AgTaS3 (Cmcm, #63)
functional: GLLB-SC
theoretical ΔEg (smallest vertical gap minus band gap, GLLB-SC): 0.36 eV

Cs3TaS4 (Pnma, #62)
functional: GLLB-SC
theoretical ΔEg (smallest vertical gap minus band gap, GLLB-SC): 0.00 eV

SrCaSn (Pnma, #62)
functional: GLLB-SC
theoretical ΔEg (smallest vertical gap minus band gap, GLLB-SC): 0.00 eV

Cs2KBiBr6 (I4/m)
functional: GLLB-SC
theoretical ΔEg (smallest vertical gap minus band gap, GLLB-SC): 0.00 eV

Li5CuAs2 (Pmmn, #59)
functional: GLLB-SC
theoretical ΔEg (smallest vertical gap minus band gap, GLLB-SC): 0.95 eV

LiHfIrSn (F-43m, #216)
functional: GLLB-SC
theoretical ΔEg (smallest vertical gap minus band gap, GLLB-SC): 0.63 eV

Cs2AgTaS4 (Fddd, #70)
functional: GLLB-SC
theoretical ΔEg (smallest vertical gap minus band gap, GLLB-SC): 0.07 eV

NaLi3MoO5 (P-1, #2)
functional: GLLB-SC
theoretical ΔEg (smallest vertical gap minus band gap, GLLB-SC): 0.02 eV